First-principles data

r2SCAN gives Cd migration by the interstitial mechanism in IrSi (Pnma) (axes b < a < c) a Bader charge on Cd in the most stable configuration of 0.42 e, a μ(Cd) in the lowest-energy state of 0 μ_B, a relaxation volume in the lowest-energy state of 26.0 Å^3, a shortest Cd-Si distance in the lowest-energy state of 2.52 Å and a shortest Cd-Ir distance in the lowest-energy state of 2.62 Å. r2SCAN gives a single additional Cd atom in Ni3Si (trinickel silicide) (No. 221) (occupying a Ni site after displacing its Ni atom) a partial charge on cadmium from Bader analysis of 0.29 e, a local magnetic moment on Cd of 0.01 μ_B, a trace of the relaxation volume tensor of 27.7 Å^3, a d_min(Cd-Ni) of 2.55 Å and a d_min(Cd-Si) of 2.68 Å. r2SCAN predicts that vacancy-mediated Cd diffusion in Nb2N (diniobium nitride) (No. 162) (substitutional on the Nb site, paired with V_Nb) has a Bader charge on Cd at the saddle point of -0.01 e, a transition-state cadmium magnetic moment of 0 μ_B, a defect relaxation volume in the saddle-point configuration of 2.2 Å^3, a nearest cadmium-nitrogen distance at the transition state of 2.32 Å and a nearest cadmium-niobium distance at the transition state of 2.77 Å.